When decohesion between adjacent (011) planes in orthorhombic intermetallic Cu<sub>3</sub>Sn (Pmmn, no. 59) (D0a, b < c < a axis convention, cleavage at a 0.61 Å interlayer spacing, Cu outermost on each half) is calculated with DFT-r2SCAN, the broken-bond density is 56.9 per nm² and the longitudinal stiffness coefficient C<sub>nnnn</sub> along the plane normal n is 204 GPa. We ran DFT-r2SCAN on decohesion between adjacent (0001) planes in hexagonal Y (yttrium) (P6<sub>3</sub>/mmc, no. 194) (bulk interplanar distance at the cut d = 2.85 Å) (remark: a lower, probably false magnetic state was set aside) and found that its broken-bond density is 25.5 per nm² and its longitudinal stiffness coefficient C<sub>nnnn</sub> along the plane normal n is 76 GPa. When cleavage on the (101) plane of PdSi (Pnma) (MnP-type structure, axes b < a < c, cut between atomic planes 0.85 Å apart, with Si outermost on both sides) is calculated with DFT-r2SCAN, the broken-bond density is 41.9 per nm² and the longitudinal stiffness coefficient C<sub>nnnn</sub> along the plane normal n is 283 GPa. When decohesion between adjacent (01-11) planes in trigonal SiO<sub>2</sub> (silica) (P3<sub>1</sub>21, no. 152) (α-quartz type, cleaved between atomic layers 0.94 Å apart, both surfaces O-terminated) is calculated with DFT-r2SCAN (remark: the indices depend on the axes' setting, which may be turned 180° about c from the usual one), the broken-bond density is 5.9 per nm² and the longitudinal stiffness coefficient C<sub>nnnn</sub> along the plane normal n is 132 GPa. When decohesion between adjacent (-201) planes in monoclinic Ga<sub>2</sub>O<sub>3</sub> (gallium oxide) (C2/m, no. 12) (β-Ga₂O₃ prototype, setting b < c < a, β = 104°, Ga/Ga terminations, atomic plane spacing of 1.07 Å at the cut) is calculated with DFT-r2SCAN, the broken-bond density is 8.9 per nm² and the longitudinal stiffness coefficient C<sub>nnnn</sub> along the plane normal n is 294 GPa.